GaAlNAs (space group P3m1)
functional: GGA-PBEsol
DOS near EF (about ±0.2 eV): 0.146 states/eV per atom

strontium manganese zinc phosphide SrMnZnP (space group P4/nmm, tetragonal)
functional: r2SCAN+rVV10
magnetization M: 0.51 μ_B/atom

Hf7Te (space group Fm-3m)
functional: r²SCAN
DOS near EF (about ±0.2 eV): 1.137 states/eV per atom
VRH shear modulus G: 51.08 GPa
VRH Young's modulus: 132.9 GPa
elastic modulus C11: 147.4 GPa
elastic modulus C12: 92.85 GPa
elastic modulus C44: 77.62 GPa

ZnMn2CrO6 (space group R3)
functional: CHGNet 0.3.0 (machine-learned potential)
remark: without LO-TO splitting
top zone-centre optical mode: 480 1/cm

CuBS2 (space group I-42d), +1.12% shear strain between [110] and [001]
functional: HSE
average nearest-neighbor distance ⟨dNN⟩: 2.023 Å
shortest S nearest-neighbour distance: 1.933 Å
maximum first-shell bond length around sulfur: 1.943 Å

CBr3F (space group Pnma), at 1.5 GPa
functional: rVV10
atomic volume: 23.0 A^3/atom

niobium vanadium oxide NbVO5 (space group P4/nmm, tetragonal)
functional: HSE
ρ: 3.959 g/cm^3
average nearest-neighbor distance ⟨dNN⟩: 1.710 Å
length of lattice vector a: 6.744 Å
unit-cell parameter c: 4.129 Å
average distance from the V site to its 4 nearest neighbors: 1.696 Å

Sb3N5 (space group C2/c, monoclinic)
functional: vdW-DF-C09
remark: doubtful: it includes the strain energy of another functional's geometry
formation energy from the elements: 0.94 eV per atom

intermetallic Mn7Pb (space group Fm-3m, cubic)
functional: LDA (VWN)
DOS near EF (about ±0.2 eV): 1.232 states/eV per atom
spin polarization near EF: -59.50 %
max. atomic spin moment ms: 3.671 μB

Bi2Ge3O9 (space group P63/m, hexagonal), (0001) in-plane biaxial strain of +1.5%
functional: r²SCAN
out-of-plane strain ε⊥ for the (0001) orientation: -1.181 %

Mn7Os (space group I4/mmm)
functional: SevenNet-0 (machine-learned potential)
atomic volume: 11.2 A^3/atom

β-Sn (space group I41/amd), +1.2% uniaxial strain along [001]
functional: GFN1-xTB (tight binding)
strain energy: 3.006 meV per atom
applied uniaxial stress (σ > 0 for tension): 3.206 GPa

strontium iridium silicide SrIr2Si2 (space group I4/mmm, tetragonal)
functional: TASK
DOS near EF (about ±0.2 eV): 0.221 states/eV per atom

Sn8Si7C (space group R3m, rhombohedral), pressure: 2 GPa
functional: r²SCAN
volume change: -2.822 %

ordered W0.75Mo0.25O3 (space group I4mm, tetragonal), uniaxial strain ∥ [100]: -1.2%
functional: GGA-PBEsol
strong-absorption onset (α = 10 μm⁻¹): 1.935 eV
reflectivity at 589 nm: 21.50 %
refractive index at a wavelength of 589 nm: 2.611
refractive index at a wavelength of 193 nm: 1.510
k at 193 nm: 0.775

PdO2F2 (space group P-1), +2.4% biaxial strain in the (100) plane
functional: HSE06+D3(BJ)
theoretical E_gap: 2.08 eV